formula & space group & method & VRH shear modulus G [GPa] & Young's modulus (Voigt–Reuss–Hill average) [GPa] & ν (Hill average) & aggregate compressional wave velocity VP [km/s] & speed of sound (shear waves, polycrystal) [km/s] & Debye temperature from elastic wave velocities [K] \\
\hline
Co1 Ir7 Zn4 & C2 & MACE-MPA-0 (machine-learned potential) & 79.11 & 212.7 & 0.344 & 4.500 & 2.192 & 304.2 \\